Simulation summary

- Si(100)-(2×1), with one H on each dimer atom, band of the rock of CH3 bonded to C (mixed with the rock of CH2 bonded to two C; rock of CH2 bonded to C and Si; the lower in wavenumber of 2 such; one mode per cell) at the reacting site after the step Si-H* + Si(nPr)(OMe)3 → Si-Si(nPr)(OMe)2* + MeOH, 1.2 nm² cell: PBEsol (remark: the product may have lower forms) harmonic wavenumber 762 cm-1
- H$_{2}$ + clean bixbyite Y$_{2}$O$_{3}$(111) system, undissociated, 0.52 molecules/nm²: RPBE-D3//r2SCAN+rVV10 adsorption energy (negative if bound) -0.15 eV
- uncoated TiN(100) substrate, ordered monolayer of the carboxylic acid C7H6O2 (R-COOH → RCOO* + ½ H2, R = phenyl), packing density 3.2 molecules/nm², 2 per supercell: rev-vdW-DF2 (remark: this kind of calculation missed its lab check) monolayer thickness (from the uncoated surface's top atom to the molecules', not counting H) 6.9 Å
- polar orthorhombic (Pca21) ZrO2 with Al on 12.5% of the cation sites and Nb on 12.5% of the cation sites, stress-free, one quasi-random Zr24Al4Nb4O64 cell: r²SCAN (remark: not checked against measurements) lattice constant a 5.344 Å, lattice constant b 4.986 Å, lattice constant c 5.056 Å
- ZrB2 (P6/mmm), dissolved Ni, rich limits set by the pure elements or spontaneous vacancies, ignoring other compounds: optB86b-vdW on r2SCAN geometries (remark: not checked against measurements; may not be converged with the cell's size; this route is in doubt) equilibrium activation energy of diffusion as an interstitial, from its most stable site (Zr-rich) 6.85 eV, equilibrium activation energy of diffusion as an interstitial, from its most stable site (B-rich) 5.85 eV
- non-crystalline InGaZnO$_{4}$ formed by cooling at 270 kelvin per picosecond, O atom (bonded to 1 In, 2 Ga and 1 Zn; 3.12 Å from the defect) at an O vacancy holding one H (charge -1; as H on metal; the missing O was bonded to 1 In, 1 Ga and 1 Zn; nearest metals Zn at 1.5 Å, Ga at 2.0 Å, In at 2.8 Å, In at 3.2 Å and Ga at 3.3 Å): LAK on r2SCAN geometries (remark: such values missed their lab check; a learned potential made the glass; it may ionize in a larger cell; metals trap two of the electrons, and in HSE06 such forms are almost never as stable as charge +1; the sign means little, as η is near 1) quadrupole coupling C_Q of ¹⁷O 2.05 MHz
- gas-phase reaction Al(CH2CHCH2)Cl2 → AlHCl2 + CH2CCH2: ωB97M-V//PBE0-D3(BJ) (remark: this method missed its lab check on main-group barriers; a bond opens before this saddle, over an unknown barrier) activation enthalpy at 298 K (one step) 189.5 kJ/mol
- boron nitride (BN) (#216), nitrogen-site carbon paired with nitrogen-site oxygen, in the q = 0 charge state: r²SCAN (remark: such values missed their lab check) initial-state N 1s binding-energy shift from the perfect crystal (mean over 2 atoms 2.8 Å from the defect's centre) 0.25 eV, initial-state N 1s binding-energy shift from the perfect crystal (mean over 4 atoms 3.4 Å from the defect's centre) 0.28 eV, initial-state N 1s binding-energy shift from the perfect crystal (one atom 3.8 Å from the defect's centre) 0.29 eV, initial-state N 1s binding-energy shift from the perfect crystal (one atom 3.9 Å from the defect's centre) -0.32 eV
- MoSi2 (I4/mmm), Al migration by the vacancy mechanism, on Si's site, paired with a vacancy of Si: PBEsol on r2SCAN geometries (remark: not checked against measurements; may not be converged with the cell's size) solute-vacancy binding energy (positive if they attract) -0.13 eV
- the gas-phase ion-pair formation e⁻ + GeF2Cl → GeFCl⁺ + F⁻ + e⁻: ωB97M-V//ωB97X-D3(BJ) (remark: not checked against measurements) thermochemical threshold energy at 0 K 10.36 eV
- HfZrO4 (Pc), C on O's site next to a vacancy of O, polar orthorhombic phase, Hf and Zr in alternate (001) planes, charge -1, spin 1/2, on the O site with 1 Hf and 2 Zr at a mean 2.11 Å and the O site with 2 Hf and 2 Zr at a mean 2.19 Å, about C1 symmetry: DD-PBE0 on HSE06 geometries (remark: this charge is never the stable one) net spin on all the C atoms 0.06 electrons, net spin on all the Hf atoms 0.18 electrons, net spin on all the O atoms 0.28 electrons, net spin on all the Zr atoms 0.48 electrons
- gaseous SiHMe2⁻, singlet, anion of: hydridodimethylsilicon: ωB97X-D3(BJ) Si-H distance (center to ligand) 1.547 Å, Si-C distance (center to ligand) 1.956 Å, C-Si-C angle 98 degrees, C-Si-H angle 97 degrees
- SiH$_{3}$SiH$_{2}$ adsorbed on the (100) face of CoSi terminated by both cobalt and silicon and already bearing 12.8 silicon adatoms per square nanometer, slab cell with a surface area of 1.17 nm²: RPBE//rev-vdW-DF2 (remark: the same calculation in rev-vdW-DF2 missed its lab check on clean surfaces) formation energy (against SiH4(g) and H2(g)) -0.07 eV, change in adsorption energy from the clean surface (positive if weaker) 1.44 eV
- the gas-phase reaction Ru(cyclo[CHCHCHCHN])(EtCp) + Si(OH)4 → Ru(cyclo[CHCHCHCHN])(OSi(OH)3) + EtCpH, second reactant: a molecular model of a silanol, in a model with no Si-H; surface modeled: silica; EtCpH: 1-ethylcyclopentadiene: PBE0-D3(BJ)//ωB97X-D3(BJ) (remark: not checked against measurements; the new group bends back onto the metal, which a surface may not allow) reaction enthalpy at 298 K 237.1 kJ/mol
- gaseous GeMeCl2, name: dichloro(methyl)germanium: PBE0-D3(BJ)//ωB97X-D3(BJ) (remark: not checked against measurements) vertical ionization energy 8.76 eV, adiabatic ionization energy 7.68 eV, vertical electron affinity 1.91 eV, adiabatic electron affinity 2.77 eV, anion vertical detachment energy 3.35 eV
- tetragonal (P42/nmc) Hf0.5Zr0.5O2 with W on 6.25% of the cation sites and compensating vacancies on 3.12% of the cation sites, stress-free, one quasi-random Zr15Hf14W2O64 cell: r²SCAN (remark: not checked against measurements; the tetragonal cell is distorted, and is tetragonal only on average) shortest edge of the pseudocubic cell 5.082 Å, middle edge of the pseudocubic cell 5.089 Å, longest edge of the pseudocubic cell 5.242 Å